HISS gives an unsaturated bond on a C atom bonded to three Si atoms, close to the interface of SiO2 on 4H-SiC(11-20) (0.8 Å into the 4H-SiC from interface 2, total charge 0, reaction: C• + H2 → C-H + H) (remark: one path at one site in one model; the same calculation in HSE06 missed its lab check) an energy of the initial state relative to the neutral dangling bond alone and H2 in the gas of 0.07 eV, an energy of the transition state relative to the neutral dangling bond alone and H2 in the gas of 1.06 eV, an energy of the final state relative to the neutral dangling bond alone and H2 in the gas of 0.25 eV and a reaction energy from separated reactants to separated products of 0.18 eV.